Computed values

Compound	Case	Theory	Remark	Electron-impact ionization rate constant (Maxwellian EEDF, Te = 2 eV) [m³/s]	Electron-impact ionization rate constant (Maxwellian EEDF, Te = 3 eV) [m³/s]	Electron-impact ionization rate constant (Maxwellian EEDF, Te = 5 eV) [m³/s]	Electron-impact ionization rate constant (Maxwellian EEDF, Te = 10 eV) [m³/s]
gaseous SiH(NHtBu)2	name: bis(tert-butylamido)hydridosilicon	binary-encounter-Bethe (BEB) theory on Hartree-Fock orbitals with an ωB97M-V threshold	not checked against measurements	1.1e-15	6.4e-15	3.7e-14	1.9e-13
gaseous MoO2Cl(OEt)	name: chloro(ethoxo)dioxomolybdenum	binary-encounter-Bethe (BEB) theory on Hartree-Fock orbitals with an ωB97M-V threshold	not checked against measurements; Hartree-Fock's electronic state may differ from DFT's	1.1e-16	1.4e-15	1.2e-14	8e-14
gaseous Ir(Me-amd)(CO)	name: carbonyl(N,N'-dimethylacetamidinato)iridium	binary-encounter-Bethe (BEB) theory on Hartree-Fock orbitals with an ωB97M-V threshold	not checked against measurements; Hartree-Fock's electronic state may differ from DFT's	1.3e-15	7.1e-15	3.6e-14	1.7e-13
gaseous Ir(CO)2	name: dicarbonyliridium	binary-encounter-Bethe (BEB) theory on Hartree-Fock orbitals with an ωB97M-V threshold	not checked against measurements; Hartree-Fock's electronic state may differ from DFT's	4.4e-16	2.9e-15	1.6e-14	7.8e-14
gaseous Hf(OEt)4	name: tetraethoxohafnium	binary-encounter-Bethe (BEB) theory on Hartree-Fock orbitals with an ωB97M-V threshold	not checked against measurements; Hartree-Fock's electronic state may differ from DFT's	4.9e-16	4.4e-15	3.2e-14	1.9e-13
gaseous RuH2(CO)2	name: dicarbonyldihydridoruthenium	binary-encounter-Bethe (BEB) theory on Hartree-Fock orbitals with an ωB97M-V threshold	not checked against measurements; Hartree-Fock's electronic state may differ from DFT's	3.4e-16	2.5e-15	1.5e-14	7.7e-14
gaseous HfF(NMe2)	name: (dimethylamido)fluorohafnium	binary-encounter-Bethe (BEB) theory on Hartree-Fock orbitals with an ωB97M-V threshold	not checked against measurements; Hartree-Fock's electronic state may differ from DFT's	1.6e-15	7.3e-15	2.9e-14	1.1e-13
gaseous GeH2MeCl	name: chloro(methyl)germane	binary-encounter-Bethe (BEB) theory on Hartree-Fock orbitals with an ωB97M-V threshold	not checked against measurements	1.7e-16	1.7e-15	1.3e-14	7e-14